First-principles data

## CoGd<sub>6</sub>Te<sub>2</sub> [P-62m]
r2SCAN+rVV10 results
site moments (Co): -1.27 μB
site moments (Te): -0.05 μB

## Ce<sub>3</sub>MgRb<sub>3</sub>S<sub>8</sub> [R-3m]
r2SCAN+rVV10 results
site moments (Ce): 0.39 μB